DFT results

Crystal, Symmetry, System, Functional, Remark, Result
CaBi2O6, P-31m, -0.5% equibiaxial strain in (0001), BLYP+D3(BJ), doubtful: it relaxed to a cell whose proportions differ from the given one's by over 8%, lowest optical phonon at the zone centre (negative if imaginary) 49.49 cm⁻¹
Cs2KPdCl5F, Cm, -, PBEsol, -, volume 28.0 Å³ per atom